r2SCAN with a full core hole gives an O atom (neighbours Zn at 1.91 Å (which has 4 O), Zn at 1.95 Å (4 O), Zn at 1.96 Å (5 O), Zn at 2.34 Å (5 O)) in In-Ga-Zn oxide (amorphous, 5:1:6 metal atomic ratio) (pristine, quenched model 1, 1 eV broadening, energies calibrated against the measured ZnO peak) (remark: not checked against measurements; a learned potential made the glass) an oxygen K-edge photoabsorption cross section at peak 1 of 2 of 1.14 Mb and an O K-edge XAS peak cross-section (peak 2 of 2) of 0.49 Mb. r2SCAN with half a core hole gives an O atom (neighbours Zn at 1.99 Å (which has 4 O), In at 2.13 Å (6 O), In at 2.21 Å (5 O), In at 2.31 Å (6 O)) in In-Ga-Zn oxide (amorphous, 5:1:3 metal atomic ratio) (pristine, quenched model 2, 1 eV broadening, energies calibrated against the measured ZnO peak) (remark: not checked against measurements; a learned potential made the glass) an oxygen K-edge photoabsorption cross section at peak 1 of 2 of 1.08 Mb and an O K-edge XAS peak cross-section (peak 2 of 2) of 1.03 Mb. LAK with a full core hole on r2SCAN geometries gives an O atom (neighbours Ga at 1.88 Å (which has 4 O), Ga at 1.94 Å (4 O), In at 2.16 Å (5 O), Zn at 2.29 Å (4 O); 2.33 Å from the defect) at an O vacancy (charge +2; the missing O was bonded to 2 Ga and 1 Zn; nearest metals Zn at 2.2 Å, Ga at 2.3 Å, Ga at 2.3 Å, Ga at 3.0 Å and Ga at 3.2 Å) in In-Ga-Zn oxide (amorphous, 1:2:1 metal atomic ratio) (smeared by 1 eV, energy axis anchored to the peak position measured for ZnO) (remark: not checked against measurements; a learned potential made the glass) an oxygen K-edge photoabsorption cross section at peak 1 of 2 of 1.39 Mb and an O K-edge XAS peak cross-section (peak 2 of 2) of 0.99 Mb. LAK with a full core hole on r2SCAN geometries predicts that an O atom (neighbours Zn at 1.93 Å (which has 4 O), In at 2.07 Å (4 O), Zn at 2.14 Å (5 O), In at 2.55 Å (5 O)) in In-Ga-Zn oxide (amorphous, 2:1:2 metal atomic ratio) (defect-free cell from quench 1, reconstructed into a lower-energy geometry, 1 eV spectral smearing, energy scale anchored to the experimental peak of ZnO) (remark: not checked against measurements; a learned potential made the glass) has an oxygen K-edge photoabsorption cross section at peak 1 of 3 of 0.98 Mb, an O K-edge XAS peak cross-section (peak 2 of 3) of 0.81 Mb and an oxygen K-edge X-ray absorption cross section at peak 3 of 3 of 0.34 Mb. r2SCAN with half a core hole predicts that an O atom (neighbours Ga at 1.83 Å (which has 4 O), Zn at 1.94 Å (4 O), Ga at 2.07 Å (5 O), In at 2.43 Å (6 O)) in amorphous In-Ga-Zn oxide (In:Ga:Zn = 1:3:2) (defect-free, quenched sample 4, 1 eV broadening, energy scale calibrated to ZnO's measured peak) (remark: not checked against measurements; a learned potential made the glass) has an oxygen K-edge photoabsorption cross section at peak 1 of 3 of 1.28 Mb, an O K-edge XAS peak cross-section (peak 2 of 3) of 0.47 Mb and an oxygen K-edge X-ray absorption cross section at peak 3 of 3 of 0.45 Mb. LAK with a full core hole on r2SCAN geometries gives an O atom (neighbours Zn at 1.84 Å (which has 4 O), Ga at 1.91 Å (5 O), In at 2.15 Å (6 O)) in amorphous InGaZnO4 (defect-free, quenched sample 1, 1 eV broadening, energy scale calibrated to ZnO's measured peak) (remark: not checked against measurements; a learned potential made the glass) an oxygen K-edge photoabsorption cross section at peak 1 of 4 of 0.80 Mb, an O K-edge XAS peak cross-section (peak 2 of 4) of 0.78 Mb, an oxygen K-edge X-ray absorption cross section at peak 3 of 4 of 0.72 Mb and a photoabsorption cross-section σ at O K-edge peak 4 of 4 of 0.75 Mb. r2SCAN with a full core hole gives an O atom (neighbours In at 2.05 Å (which has 4 O), In at 2.07 Å (6 O), In at 2.10 Å (5 O); 2.6 Å from the defect) at an O vacancy (charge 0; the missing O was bonded to 1 In, 1 Ga and 1 Zn; nearest metals Ga at 1.5 Å, Zn at 1.6 Å, In at 2.1 Å, In at 3.2 Å and In at 3.4 Å) in In-Ga-Zn oxide (amorphous, 4:2:3 metal atomic ratio) (smeared by 1 eV, energy axis anchored to the peak position measured for ZnO) (remark: not checked against measurements; a learned potential made the glass) an oxygen K-edge photoabsorption cross section at peak 1 of 4 of 1.02 Mb, an O K-edge XAS peak cross-section (peak 2 of 4) of 0.56 Mb, an oxygen K-edge X-ray absorption cross section at peak 3 of 4 of 0.68 Mb and a photoabsorption cross-section σ at O K-edge peak 4 of 4 of 0.41 Mb. LAK with a full core hole on r2SCAN geometries predicts that an O atom (neighbours Ga at 1.87 Å (which has 4 O), In at 2.11 Å (4 O), In at 2.15 Å (5 O); 2.5 Å from the defect) at an O vacancy (charge 0; the missing O was bonded to 3 In; nearest metals In at 1.8 Å, In at 2.3 Å, In at 2.3 Å, In at 3.1 Å and In at 3.6 Å) in amorphous In-Ga-Zn oxide (In:Ga:Zn = 10:1:1) (1 eV broadening, energy scale calibrated to ZnO's measured peak) (remark: not checked against measurements; a learned potential made the glass; it may ionize in a larger cell) has an oxygen K-edge photoabsorption cross section at peak 1 of 3 of 0.91 Mb, an O K-edge XAS peak cross-section (peak 2 of 3) of 0.88 Mb and an oxygen K-edge X-ray absorption cross section at peak 3 of 3 of 0.34 Mb.